Simulation summary

formula  symmetry  theory  energy of formation [eV per atom]
IrPd₃Sc₂Si₄  P4̄m2, tetragonal  r2SCAN  -0.8
CuGd₂O₁₄Po₂S₂  P1̄, triclinic  r²SCAN+U  -2.0
Ag₃Br₆I₂Np  C2/m, monoclinic  r²SCAN+U  -0.9
Sc₂Se  Cmcm, orthorhombic  r2SCAN  -1.2